- BaCdPF (#129), under biaxial strain of +1.5% in the (001) plane: GGA-PBE strain energy E_s 2.642 meV/atom, direction-averaged in-plane stress σ_ip (positive for tension) 1.313 GPa
- HfZrTi2O8 (#8), [010]–[100] shear strain: +2.25%: PET-MAD-S 1.6 (machine-learned potential) strain energy E_s 0.552 meV/atom, shear stress τ 0.710 GPa
- Pb2FeTaO6 (#123), under biaxial strain of +2.4% in the (001) plane: PET-OMat-S (machine-learned potential) (remark: not the ground state) strain energy E_s 14.20 meV/atom, direction-averaged in-plane stress σ_ip (positive for tension) 6.844 GPa
- HfCo6Ge6 (#191), +1% uniaxial deformation along [11-20]: PET-OMat-S (machine-learned potential) strain energy E_s 0.968 meV/atom, applied uniaxial stress (σ > 0 for tension) 2.318 GPa
- BaSb2O6 (P-31m), +2.4% biaxial strain in the (0001) plane: CHGNet 0.3.0 (machine-learned potential) strain energy E_s 8.864 meV/atom, direction-averaged in-plane stress σ_ip (positive for tension) 3.817 GPa
- CuAu-ordered InGaSb2 (P-4m2), +2.4% uniaxial strain along [100], other dimensions held: MACE-MPA-0 (machine-learned potential) strain energy E_s 4.464 meV/atom, applied uniaxial stress (σ > 0 for tension) 1.778 GPa
- HfSn3O8 (#12), under biaxial strain of +2.4% in the (001) plane: SevenNet-l3i5 (machine-learned potential) strain energy E_s 10.88 meV/atom, direction-averaged in-plane stress σ_ip (positive for tension) 5.706 GPa
- SnGeS4 (#10), [010]–[001] shear strain: +2.25%: LDA strain energy E_s 1.797 meV/atom, shear stress τ 1.281 GPa
- Ge2Si (#156), -1% uniaxial deformation along [11-20]: Tersoff (force field) strain energy E_s 0.977 meV/atom, applied uniaxial stress (σ > 0 for tension) -1.436 GPa
- CsCu2Cl3 (Cmcm), +0.8% biaxial strain in the (001) plane: r²SCAN strain energy E_s 0.017 meV/atom, direction-averaged in-plane stress σ_ip (positive for tension) 0.128 GPa
- 3R-AgNiO2 (#166), -2.4% uniaxial deformation along [11-20]: PET-OMat-S (machine-learned potential) strain energy E_s 1.612 meV/atom, applied uniaxial stress (σ > 0 for tension) -1.776 GPa
- TiNb2TaC4 (#10), +3.6% uniaxial deformation along [010]: PET-MAD-S 1.6 (machine-learned potential) strain energy E_s 15.05 meV/atom, applied uniaxial stress (σ > 0 for tension) 12.57 GPa
- Sb4Se3SI4 (Pm), +1% uniaxial strain along [100]: PET-OMAD-S+D3(BJ) (machine-learned potential) strain energy E_s 0.302 meV/atom, applied uniaxial stress (σ > 0 for tension) 0.345 GPa
- W3MoO12 (#99), under biaxial strain of +0.8% in the (001) plane: GGA-PBE (remark: doubtful) strain energy E_s 2.217 meV/atom
- Co3NiSi8 (C2/m), -2.4% uniaxial strain along [001]: GFN1-xTB (tight binding) strain energy E_s 2.963 meV/atom, applied uniaxial stress (σ > 0 for tension) -2.938 GPa
- B1 CsI, under biaxial strain of +3% in the (001) plane: GGA-PBEsol strain energy E_s 7.023 meV/atom, direction-averaged in-plane stress σ_ip (positive for tension) 0.635 GPa
- HfZrN2 (#187), +0.8% uniaxial deformation along [1-100]: PET-OMat-S (machine-learned potential) strain energy E_s 0.883 meV/atom, applied uniaxial stress (σ > 0 for tension) 3.028 GPa
- Ru4GeSi3 (R3), +1.5% biaxial strain in the (11-20) plane: GGA-PBE strain energy E_s 6.788 meV/atom, direction-averaged in-plane stress σ_ip (positive for tension) 5.345 GPa
- W2Mo2Ge3Si5 (Pm), +3% uniaxial strain along [010]: MACE-MPA-0 (machine-learned potential) strain energy E_s 17.37 meV/atom, applied uniaxial stress (σ > 0 for tension) 12.68 GPa
- Al2Cu (#164), under biaxial strain of +1% in the (0001) plane: PET-OMat-S (machine-learned potential) strain energy E_s 1.467 meV/atom, direction-averaged in-plane stress σ_ip (positive for tension) 1.550 GPa
- NaLiTe2 (#194), under biaxial strain of -0.75% in the (0001) plane: GGA-PBEsol strain energy E_s 0.621 meV/atom, direction-averaged in-plane stress σ_ip (positive for tension) -0.435 GPa
- TaS2, sheet, +3% biaxial strain in its plane: PET-MAD-S 1.6 (machine-learned potential) strain energy E_s 14.70 meV/atom, mean in-plane stress (σ_xx + σ_yy)/2 (negative in compression) 2.459 N/m
- HfZr2NbO8 (#25), under biaxial strain of -1% in the (001) plane: MACE-MPA-0 (machine-learned potential) strain energy E_s 3.905 meV/atom, direction-averaged in-plane stress σ_ip (positive for tension) -5.543 GPa
- GeSi2 (#156), under biaxial strain of -2.4% in the (11-20) plane: PET-OMAD-S (machine-learned potential) strain energy E_s 12.47 meV/atom, direction-averaged in-plane stress σ_ip (positive for tension) -4.005 GPa